Simulation summary

When CsCl-type CsBr (space group Pm3̄m, #221) is calculated with r²SCAN, the average volume per atom is 40.5 A^3/atom.

We ran r²SCAN on a free-standing 2D crystal of CrSe₂ (uniaxial ΔL/L0 = +4% along the in-plane direction orthogonal to a shortest lattice vector) and found that its electron work function is 6.13 eV.